Calculated properties

[DFT-PBEsol] tetragonal NiPd2Fe4Cu [P4/mmm]: density of states within about 0.4 eV of the Fermi energy = 0.800 states/eV per atom, spin polarization near EF = -54.00 %, maximum atom-resolved spin moment = 2.724 Bohr magnetons
[DFT-r2SCAN] tetragonal Cu4FeLa4BaO13 [P4/m]: density of states within about 0.4 eV of the Fermi energy = 0.155 states/eV per atom, spin polarization near EF = -3.95 %, maximum atom-resolved spin moment = 3.804 Bohr magnetons